DFT results

polar orthorhombic hafnium oxide (Pca2₁, no. 29), substitutional tantalum on the hafnium site, charge -1, spin 1, about C1 symmetry, nucleus: Ta with 7 O at 2.12 to 2.31 Å, part of the defect and with the most spin; r2SCAN on HSE06 geometries (remark: transition-metal guests' couplings missed their lab check; the electron may be partly the host's own; the orbital term is left out, and may be large; the isotropic part lacks core polarization; in a test radical the isotropic part was over 25% off the all-electron value); tantalum-181 axial hyperfine constant (A∥ − a)/2: 13.3 MHz
amorphous In-Zn oxide (In:Zn = 1:2), Zn atom (bonded to 5 O; to 4 O without the defect; 2.56 Å from the defect) at an O vacancy holding one H (charge +1; as H on metal; the missing O was bonded to 2 In and 2 Zn; nearest metals Zn at 1.9 Å, In at 2.3 Å, Zn at 2.6 Å, In at 2.7 Å and Zn at 3.1 Å); r2SCAN (remark: such values missed their lab check; a learned potential made the glass); ⁶⁷Zn quadrupole coupling constant (C_Q): -24.5 MHz; quadrupolar asymmetry: 0.83
germanium, carbon–vacancy pair, at the measured lattice, charge -2, spin 1, about Cs symmetry, nucleus: Ge with 3 Ge at 2.49 to 2.52 Å, 4.19 Å from the atom with the most spin, mean of 2 alike; DD-PBE0 on HSE06 geometries (remark: the isotropic part lacks core polarization); a_iso(⁷³Ge): -76.8 MHz; uniaxial part (A∥ − A_iso)/2 of the Ge-73 hyperfine tensor: -2.89 MHz
α-cristobalite SiO₂(101) surface with 4.9 single silanol groups per nm², band of the bend of OH bonded to Si (mixed with the Si-O stretch of OH bonded to Si; motion of the slab's own bonds; the higher in wavenumber of 2 such; 4 modes per cell) at the reacting site before the step O-SiMe3* + Al2Me6 → O-Al2Me5* + SiMe4 (earlier: SiMe3(NMe2) binds at O-H and loses NMe2 as HNMe2), in-plane cell area of 1.6 nm²; r2SCAN+rVV10; fraction of the band's vibrational character from the assigned motion: 55 %
Ta diffusion along the (11-23)[1-100] symmetric tilt grain boundary in hcp Ru; RPBE (remark: the same calculation in r2SCAN missed its lab check); energy penalty for substitutional occupancy by Ta relative to its most stable state there: 0.00 eV; energy difference between the substitutional Ta–vacancy pair on Ru sites and the most stable state of Ta there: 1.46 eV; Ta interstitial(cy) energy relative to the Ta ground-state configuration there: 1.55 eV
H₂O₂ oxidation of the Ge–Ge linkage of GeH₂(GeH₃)-GeH₃ (a molecular model of germanium) in water, oxidation by a one-step mechanism, 1 mol dm⁻³ etchant, 2 explicit water molecules added; r2SCAN-D4/SMD//B3LYP-D4 (remark: this method missed its lab check; the change with temperature is unreliable; another saddle is lower in this method; ωB97M-V's barriers for Ge and SiGe are far above those from measured etch rates); log10 of the Eyring rate constant per bond (s⁻¹) at 80 °C and 1 M etchant: -9.0
amorphous indium gallium oxide with an atomic In:Ga ratio of 2:1, O atom (bonded to 2 In and 1 Ga; 3.78 Å from the defect) at an O vacancy (charge 0; the missing O was bonded to 2 In and 1 Ga; nearest metals In at 1.7 Å, Ga at 1.9 Å, In at 2.4 Å, In at 3.4 Å and In at 3.4 Å); LAK on r2SCAN geometries (remark: such values missed their lab check; a learned potential made the glass; it may ionize in a larger cell); oxygen-17 quadrupolar coupling C_Q: 3.40 MHz
bixbyite indium oxide (Ia-3, no. 206), defect pair of substitutional magnesium on the indium site and substitutional zinc on the indium site, charge -1, spin 1/2, on the In site with 6 O at a mean 2.18 Å and the In site with 6 O at a mean 2.19 Å, about C1 symmetry, nucleus: O with 2 In at 2.17 to 2.26 Å and 1 Mg at 2.18 Å, with the most spin; HSE06 (remark: this charge is never the stable one); Fermi contact hyperfine coupling a_iso of ¹⁷O: -47.3 MHz; ¹⁷O anisotropic HFCC A_aniso (A∥ = A_iso + 2A_aniso): -127 MHz; ¹⁷O quadrupole coupling constant: -14.1 MHz; η_EFG: 0.16; spin-up minus spin-down electron count in the atom's Voronoi cell: 0.861 electrons; s-orbital spin population in the atom's PAW sphere: 0.012 electrons